Simulation summary

N2H4(ad) on a Ru(0001) slab preloaded with 1.9 acac ligands per nm² (1.59 nm² cell, acac: acetylacetonate) was studied in r2SCAN+rVV10//rev-vdW-DF2 (remark: the same calculation in rev-vdW-DF2 missed its lab check on clean surfaces; the clean surface's cell may differ in width), where its change in adsorption energy from the clean surface (positive if weaker) equals -0.59 eV.

H2 on CH2CHCH2-precovered Mo(110) (1.8 CH2CHCH2/nm²) (periodic surface cell of 1.12 square nanometres) was studied in RPBE//rev-vdW-DF2 (remark: the same calculation in rev-vdW-DF2 missed its lab check on clean surfaces; it may split as it lands), where its change in adsorption energy from the clean surface (positive if weaker) equals 0.04 eV.